monoclinic La₂N₂S (space group C2/c, monoclinic) / Boltzmann equation in the hybrid HSE06 / proportion of lattice thermal conductivity due to interband phonon tunnelling at 300 K (Boltzmann transport, HSE06): 7.00 % / max-to-min anisotropy ratio of the phonon thermal conductivity at 300 K from HSE06 BTE calculations: 1.29 / smallest eigenvalue of the HSE06 κ_l tensor at 300 K: 2.40 W m-1 K-1 / HSE06-BTE average phonon linewidth normalized by frequency at 300 K: 2.81 % / average κ_L at 300 K (HSE06, BTE): 2.75 W m-1 K-1